tetragonal Ca2 Pt1 Zn7 [No. 115]
functional: r2SCAN
bandwidth of hyperbolic dispersion: 0.00 eV
mean interband ε″ (800–2500 nm): 56

monoclinic Ga2 Ir1 Sr8 [No. 12]
functional: r2SCAN
bandwidth of hyperbolic dispersion: 0.00 eV
mean interband ε″ (800–2500 nm): 25

hexagonal Cu9 Mg2 Pr1 [No. 194]
functional: r2SCAN
bandwidth of hyperbolic dispersion: 0.00 eV
mean interband ε″ (800–2500 nm): 61

tetragonal Ag1 In5 Y1 [No. 123]
functional: r2SCAN
bandwidth of hyperbolic dispersion: 0.00 eV
mean interband ε″ (800–2500 nm): 48

orthorhombic Sn1 Ta14 W1 [No. 65]
functional: r2SCAN
bandwidth of hyperbolic dispersion: 0.00 eV
mean interband ε″ (800–2500 nm): 44

La2Pd2Pt6P [Amm2]
functional: r2SCAN
bandwidth of hyperbolic dispersion: 0.00 eV
mean interband ε″ (800–2500 nm): 39

ZrTi [Pmc21]
functional: r2SCAN
bandwidth of hyperbolic dispersion: 0.00 eV
mean interband ε″ (800–2500 nm): 56

orthorhombic Rh6 Sc1 Y5 [No. 65]
functional: r2SCAN
bandwidth of hyperbolic dispersion: 0.00 eV
mean interband ε″ (800–2500 nm): 33

Mg4PdZn [I422]
functional: r2SCAN
bandwidth of hyperbolic dispersion: 0.00 eV
mean interband ε″ (800–2500 nm): 49

Yb2PtGe6 [Amm2]
functional: r2SCAN
bandwidth of hyperbolic dispersion: 0.00 eV
mean interband ε″ (800–2500 nm): 47

monoclinic Ag5 Pd2 Sr4 [No. 10]
functional: r2SCAN
bandwidth of hyperbolic dispersion: 0.00 eV
mean interband ε″ (800–2500 nm): 18

monoclinic Ga1 Ir4 Zn5 [No. 12]
functional: r2SCAN
bandwidth of hyperbolic dispersion: 0.00 eV
mean interband ε″ (800–2500 nm): 39

orthorhombic Ca1 In4 Ru1 [No. 63]
functional: r2SCAN
bandwidth of hyperbolic dispersion: 0.00 eV
mean interband ε″ (800–2500 nm): 45

orthorhombic S3 Sc4 [No. 65]
functional: r2SCAN
bandwidth of hyperbolic dispersion: 0.00 eV
mean interband ε″ (800–2500 nm): 32

tetragonal Au3 Ga4 La2 Sc1 [No. 115]
functional: r2SCAN
bandwidth of hyperbolic dispersion: 0.00 eV
mean interband ε″ (800–2500 nm): 34

orthorhombic Dy3 Zn11 [No. 71]
functional: r2SCAN
bandwidth of hyperbolic dispersion: 0.00 eV
mean interband ε″ (800–2500 nm): 40

hexagonal Ga3 La3 Ni2 [No. 189]
functional: r2SCAN
bandwidth of hyperbolic dispersion: 0.00 eV
mean interband ε″ (800–2500 nm): 49

trigonal C1 Ge1 Nb1 V1 [No. 164]
functional: r2SCAN
bandwidth of hyperbolic dispersion: 0.00 eV
mean interband ε″ (800–2500 nm): 43

trigonal Au1 In1 Sb1 [No. 156]
functional: r²SCAN+rVV10
bandwidth of hyperbolic dispersion: 0.00 eV
mean interband ε″ (800–2500 nm): 41

tetragonal In3 Mg1 Sn4 [No. 123]
functional: r2SCAN
bandwidth of hyperbolic dispersion: 0.00 eV
mean interband ε″ (800–2500 nm): 66

tetragonal Al4 Ta1 Ti5 [No. 123]
functional: r2SCAN
bandwidth of hyperbolic dispersion: 0.01 eV
mean interband ε″ (800–2500 nm): 39

hexagonal B1 Fe4 Zr1 [No. 191]
functional: r2SCAN
bandwidth of hyperbolic dispersion: 0.00 eV
mean interband ε″ (800–2500 nm): 46

tetragonal Ge4 Ir1 La2 Zn3 [No. 115]
functional: r2SCAN
bandwidth of hyperbolic dispersion: 0.00 eV
mean interband ε″ (800–2500 nm): 41

rhombohedral F12 Rb2 Sc1 Zn3 [No. 166]
functional: r2SCAN
bandwidth of hyperbolic dispersion: 0.58 eV
mean interband ε″ (800–2500 nm): 1.5

monoclinic Cu11 Zn1 [No. 10]
functional: r2SCAN
bandwidth of hyperbolic dispersion: 0.00 eV
mean interband ε″ (800–2500 nm): 3.5

YMg2Ag2 [I4/mmm]
functional: r2SCAN
bandwidth of hyperbolic dispersion: 0.00 eV
mean interband ε″ (800–2500 nm): 24

monoclinic Ba2 Mg1 Pd2 [No. 12]
functional: r2SCAN
bandwidth of hyperbolic dispersion: 0.00 eV
mean interband ε″ (800–2500 nm): 28

ZnGaAl14 [Amm2]
functional: r2SCAN
bandwidth of hyperbolic dispersion: 0.00 eV
mean interband ε″ (800–2500 nm): 108

HfNi6Al [P4/mmm]
functional: r2SCAN
bandwidth of hyperbolic dispersion: 0.00 eV
mean interband ε″ (800–2500 nm): 37

Sr2IrZn2 [C2/m]
functional: r2SCAN
bandwidth of hyperbolic dispersion: 0.00 eV
mean interband ε″ (800–2500 nm): 25

orthorhombic Ge2 Ni2 Pd1 [No. 71]
functional: r2SCAN
bandwidth of hyperbolic dispersion: 0.00 eV
mean interband ε″ (800–2500 nm): 27

orthorhombic Cr2 Mn1 O8 Sb1 [No. 65]
functional: r²SCAN+U
bandwidth of hyperbolic dispersion: 0.00 eV
mean interband ε″ (800–2500 nm): 3.1